Calculated properties

With MACE-MPA-0 (machine-learned potential), we obtain for FeSn4 (No. 124) (remark: without LO-TO splitting) a highest phonon wavenumber at q = 0 (without LO–TO splitting) of 164 1/cm.

Calculations on MgAl2GeN4 (No. 121) with PET-OMat-S (machine-learned potential) (remark: without LO-TO splitting) yield a highest phonon wavenumber at q = 0 (without LO–TO splitting) of 697 1/cm.

Calculations on Cu7Al6 (No. 166) with EAM (force field) (remark: without LO-TO splitting) yield a highest phonon wavenumber at q = 0 (without LO–TO splitting) of 314 1/cm.

With MACE-MPA-0 (machine-learned potential), we obtain for Sr2La2O5 (Cmce) (remark: without LO-TO splitting) a highest phonon wavenumber at q = 0 (without LO–TO splitting) of 486 1/cm.

With MACE-MPA-0 (machine-learned potential), we obtain for Co4Pt3Ni (No. 71) (remark: without LO-TO splitting) a highest phonon wavenumber at q = 0 (without LO–TO splitting) of 216 1/cm.

Calculations on La2RhSn4 (Amm2) with r2SCAN meta-GGA (remark: without LO-TO splitting) yield a highest phonon wavenumber at q = 0 (without LO–TO splitting) of 222 1/cm.

Calculations on HfTi2N (No. 65) with MACE-MPA-0 (machine-learned potential) (remark: without LO-TO splitting) yield a highest phonon wavenumber at q = 0 (without LO–TO splitting) of 462 1/cm.

Calculations on Al4PAsSb2 (No. 156) with GGA-PBEsol (remark: without LO-TO splitting) yield a highest phonon wavenumber at q = 0 (without LO–TO splitting) of 412 1/cm.

With PET-MAD-S 1.6 (machine-learned potential), we obtain for CaYSe2F (No. 129) (remark: without LO-TO splitting) a highest phonon wavenumber at q = 0 (without LO–TO splitting) of 359 1/cm.

Calculations on Ti2PdN (No. 166) with MACE-MPA-0 (machine-learned potential) (remark: without LO-TO splitting) yield a highest phonon wavenumber at q = 0 (without LO–TO splitting) of 463 1/cm.

With PET-OMAD-S (machine-learned potential), we obtain for Mg3YSc3 (No. 176) (remark: without LO-TO splitting) a highest phonon wavenumber at q = 0 (without LO–TO splitting) of 238 1/cm.

Calculations on Mg3Pd3Ga2 (No. 63) with MACE-MPA-0 (machine-learned potential) (remark: without LO-TO splitting) yield a highest phonon wavenumber at q = 0 (without LO–TO splitting) of 286 1/cm.

Calculations on MgVCo2 (No. 123) with GGA-PBEsol (remark: without LO-TO splitting) yield a highest phonon wavenumber at q = 0 (without LO–TO splitting) of 309 1/cm.

With PET-MAD-S 1.6 (machine-learned potential), we obtain for Y3RhIn2Al3 (No. 189) (remark: without LO-TO splitting) a highest phonon wavenumber at q = 0 (without LO–TO splitting) of 334 1/cm.

With rVV10, we obtain for NiS6F2 (No. 12) (remark: not the ground state; without LO-TO splitting) a highest phonon wavenumber at q = 0 (without LO–TO splitting) of 471 1/cm.

With GGA-PBEsol, we obtain for ZrPtPdIn (No. 216) (remark: without LO-TO splitting) a highest phonon wavenumber at q = 0 (without LO–TO splitting) of 167 1/cm.

Calculations on Au3Cu2 (No. 71) with GGA-PBEsol (remark: without LO-TO splitting) yield a highest phonon wavenumber at q = 0 (without LO–TO splitting) of 198 1/cm.

With GGA-PBEsol, we obtain for Au2PdSn (I-4m2) (remark: without LO-TO splitting) a highest phonon wavenumber at q = 0 (without LO–TO splitting) of 146 1/cm.

Calculations on TaCu5 (No. 123) with PET-OMat-S (machine-learned potential) (remark: without LO-TO splitting) yield a highest phonon wavenumber at q = 0 (without LO–TO splitting) of 236 1/cm.

With MACE-MPA-0 (machine-learned potential), we obtain for MgCo5Ga4 (No. 123) (remark: without LO-TO splitting) a highest phonon wavenumber at q = 0 (without LO–TO splitting) of 297 1/cm.

Calculations on GaAl4N2P3 (No. 119) with GGA-PBEsol (remark: without LO-TO splitting) yield a highest phonon wavenumber at q = 0 (without LO–TO splitting) of 579 1/cm.

With GGA-PBEsol, we obtain for Mg5VO6 (No. 12) (remark: without LO-TO splitting) a highest phonon wavenumber at q = 0 (without LO–TO splitting) of 559 1/cm.

Calculations on SnBiSe (No. 156) with rVV10 (remark: without LO-TO splitting) yield a highest phonon wavenumber at q = 0 (without LO–TO splitting) of 150 1/cm.

Calculations on Hf2Pd2Au (Cmcm) with PET-MAD-S 1.6 (machine-learned potential) (remark: doubtful; without LO-TO splitting) yield a highest phonon wavenumber at q = 0 (without LO–TO splitting) of 166 1/cm.

With MEAM (force field), we obtain for Pt3Cu2 (No. 166) (remark: without LO-TO splitting) a highest phonon wavenumber at q = 0 (without LO–TO splitting) of 169 1/cm.

Calculations on Al2SiTe (I-42d) with PET-OMAD-S (machine-learned potential) (remark: without LO-TO splitting) yield a highest phonon wavenumber at q = 0 (without LO–TO splitting) of 469 1/cm.

With PET-MAD-S 1.6 (machine-learned potential), we obtain for TaZn3 (P63/mmc) (remark: without LO-TO splitting) a highest phonon wavenumber at q = 0 (without LO–TO splitting) of 230 1/cm.

Calculations on MgAu8Al2 (No. 12) with EAM (force field) (remark: without LO-TO splitting) yield a highest phonon wavenumber at q = 0 (without LO–TO splitting) of 298 1/cm.

With GGA-PBEsol, we obtain for LaYPt2 (No. 38) (remark: without LO-TO splitting) a highest phonon wavenumber at q = 0 (without LO–TO splitting) of 154 1/cm.

Calculations on Sc4RhPd2Ga (No. 166) with MACE-MPA-0 (machine-learned potential) (remark: without LO-TO splitting) yield a highest phonon wavenumber at q = 0 (without LO–TO splitting) of 214 1/cm.

Calculations on ordered Cs0.2Rb0.8Br (No. 139) with PET-OMat-S (machine-learned potential) (remark: without LO-TO splitting) yield a highest phonon wavenumber at q = 0 (without LO–TO splitting) of 101 1/cm.

With GGA-PBEsol, we obtain for Mg4Pt2InAl (No. 187) (remark: without LO-TO splitting) a highest phonon wavenumber at q = 0 (without LO–TO splitting) of 308 1/cm.